Calculations on lithium chloride (LiCl) [I4/mmm] with r2SCAN+D4 yield a formation energy per atom of -2.05 eV per atom. As measured, LiCl (Fm-3m) has a formation enthalpy of -408.6 kJ/mol (298 K).
With DFT-PBEsol, we obtain for Zr5TiN6 [C2/m] (+3% uniaxial strain along [001]) a mean density of states in a window of roughly ±0.4 eV centred on E_F of 0.361 states/eV per atom, an E_strained − E_unstrained of 10.96 meV atom⁻¹ and an axial stress under uniaxial loading (tensile positive) of 10.47 GPa.
Calculations on InCuO [P2/c] (+1.5% uniaxial strain along [100]) with DFT-PBEsol yield a lattice parameter along the a axis of 4.802 angstrom, a lattice parameter b of 6.642 angstrom, a length of lattice vector c of 6.557 angstrom, a crystal density of 6.356 g cm⁻³, an average nearest-neighbor distance of 1.977 angstrom and a shortest center-to-vertex distance in the Cu coordination polyhedron of 1.805 angstrom.
With DFT-PBE, we obtain for SrRuN2 [P4/nmm] (on the lattice of SrSnN2) a mean density of states in a window of roughly ±0.2 eV centred on E_F of 0.726 states/eV per atom.